Computed values

* BiCaO$_{12}$P$_{3}$Ti (R3c): HSE06 calculated direct band gap 2.77 eV, calculated band-gap energy (incl. SOC) 2.75 eV, calculated smallest direct gap including spin–orbit coupling (SOC) 2.75 eV
* CsInNpSe3 (P21/m): r2SCAN+rVV10 average atomic basin volume of cesium from Bader analysis 38.4 Å3, average atomic basin volume of indium from Bader analysis 24.1 Å3, average atomic basin volume of neptunium from Bader analysis 21.3 Å3, average atomic basin volume of selenium from Bader analysis 37.9 Å3
* Br$_{6}$KPuSr (P$\bar{3}$1c): r2SCAN+U magnetic moment 0.56 μ_B/atom
* DyEr$_{3}$Na$_{4}$Se$_{8}$ (R$\bar{3}$m): r2SCAN+rVV10 m$_{h}$ (∥ ab) 0.52 m_0, hole effective mass along [001] 3.0 m_0
* AsLaPd$_{5}$ (P4/mmm): r2SCAN bulk elastic modulus 129 GPa
* Ba$_{2}$F$_{2}$Mn$_{2}$OSe$_{2}$ (I4/mmm): r2SCAN average atomic basin volume of barium from Bader analysis 24.1 Å3, average atomic basin volume of manganese from Bader analysis 11.5 Å3, average atomic basin volume of oxygen from Bader analysis 14.1 Å3, average atomic basin volume of selenium from Bader analysis 32.0 Å3, average atomic basin volume of fluorine from Bader analysis 14.7 Å3
* NbV$_{3}$W$_{4}$ (P4/mmm): r2SCAN number of 4d electrons per niobium atom in filled states 4.4, barycentre of the filled part of the Nb 4d band referenced to the Fermi energy -2.34 eV, number of 3d electrons per vanadium atom in filled states 3.9, barycentre of the filled part of the V 3d band referenced to the Fermi energy -1.55 eV, number of 5d electrons per tungsten atom in filled states 5.0, barycentre of the filled part of the W 5d band referenced to the Fermi energy -2.12 eV
* Sr2CuCrO3S (P4/nmm): r2SCAN shifted to the HSE06 gap direct absorption edge (α = 1 μm⁻¹) 2.99 eV, calculated absorption onset relative to the band gap 0.08 eV, direct absorption edge (α = 10 μm⁻¹) 3.86 eV, direct optical absorption coefficient α at λ = 589 nm 0.00 per μm, ideal PCE at 0.5 μm absorber thickness (direct transitions only) 4.4 %
* Ba2PtGa5 (Cmcm): r2SCAN DOS at the Fermi level (SOC included) 0.27 per eV per atom
* Ag$_{2}$Au$_{5}$ (C2/c): r2SCAN DOS at the Fermi level (SOC included) 0.29 per eV per atom
* Co$_{2}$FeSc$_{8}$ (C2/m): r2SCAN resistivity–mean free path product along the worst axis 55.8 ×10⁻¹⁶ Ω m²
* NiSb$_{2}$Sr$_{2}$ (C2/m): r2SCAN+rVV10 mean atomic volume 28.8 Å3/atom